First-principles data

According to r2SCAN, K2 O11 P4 in Fdd2 has a formation energy per atom of -2.32 eV atom⁻¹. At the HSE06 level, F6 Pb2 Zn1 in I4/mmm shows a volume of 14.1 Å^3/atom. According to rev-vdW-DF2, Ac1 I1 O1 in P4/nmm has a volume of 27.8 Å^3/atom. According to r2SCAN, Ba1 Sn1 Sr1 in P4/nmm has a volume of 42.7 Å^3/atom. At the r2SCAN level, Gd2Ru3Ir2Ga9 in I4/mmm shows a formation energy per atom of -0.56 eV atom⁻¹. At the PBE level, Li1 Os2 P2 in I4/mmm shows a volumetric mass density of 9.92 g cm⁻³, an energy relative to the most stable decomposition products of 55 meV/atom, a cohesive energy of the solid of 5.48 eV atom⁻¹ and a density of states at the Fermi level of 0.59 per eV per atom. According to r2SCAN, As2 Li1 Lu1 Mg1 in P3m1 has a computed bandgap of 1.15 eV. At the r2SCAN level, MnGa in Pmma shows a volumetric mass density of 7.26 g cm⁻³, an energy relative to the most stable decomposition products of 56 meV/atom, a cohesive energy of the solid of 3.21 eV atom⁻¹ and a density of states at the Fermi level of 0.47 per eV per atom. According to r²SCAN+U+rVV10, Rb3CoO3I in P63/m (remark: the magnetic order is undecided) has a maximum local moment m_max of 1.00 μB, a volume magnetization μ0M of 0.06 T and an energy of the lowest non-ferromagnetic order relative to the ferromagnetic state of 0.0 meV per magnetic atom. At the r2SCAN level, Cr4 Li1 Mo1 S8 in P2/m shows a formation energy per atom of -1.04 eV atom⁻¹. According to r2SCAN, Ag1 In1 Tb1 in P6_3/mmc has a shear modulus μ of 33.1 GPa and a tensile modulus of 85.7 GPa. Experiment gives FeBe2 (P63/mmc) a band gap of 0 eV (a metal, no gap). At the r2SCAN level, C14 FeBe2 in P63/mmc shows a computed bandgap of 0.00 eV. According to r2SCAN, Al1 Ba2 Li1 Si2 in Imm2 has a volumetric mass density of 3.56 g cm⁻³, an energy relative to the most stable decomposition products of 66 meV/atom, a cohesive energy of the solid of 3.51 eV atom⁻¹ and a density of states at the Fermi level of 0.44 per eV per atom. According to r2SCAN, Cl2 F1 Ti1 in Immm has a volumetric mass density of 2.70 g cm⁻³, an energy relative to the most stable decomposition products of -38 meV/atom and a cohesive energy of the solid of 4.57 eV atom⁻¹. According to r2SCAN, Y2ZnGe in Amm2 has a total magnetic moment per atom of 0.20 Bohr magnetons per atom. According to HSE06, elpasolite K2NaInF6 has a formation energy per atom of -2.84 eV atom⁻¹.